Computed values

Crystal & Symmetry & Theory & Remark & Result \\
\hline
K2SCl4 & I4/mmm & LDA (VWN) & doubtful & orientationally averaged effective hole mass (harmonic average) 6.421 m₀ \\
tetragonal Zn4MgTe5 & I-4m2, #119 & PBEsol+U & - & orientationally averaged effective hole mass (harmonic average) 0.262 m₀ \\
monoclinic Ga6P3SbAs2 & Cm, #8 & HSEsol & - & orientationally averaged effective hole mass (harmonic average) 0.211 m₀; Ga2PAs–Ga2PSb mixing energy (Cm endmembers as reference) 13.37 meV per atom \\
monoclinic MgBaPO4F & C2/c, #15 & TM & doubtful & orientationally averaged effective hole mass (harmonic average) 2.219 m₀ \\